Calculated properties

monoclinic C<sub>7</sub>H<sub>8</sub>Cl<sub>2</sub>O<sub>4</sub> [C2] (external pressure of 4 GPa) was studied in LDA, where its theoretical band gap equals 3.22 eV. hexagonal La<sub>2</sub>Te<sub>2</sub>HF [P-6m2] was studied in HSE06, where its theoretical band gap equals 2.23 eV.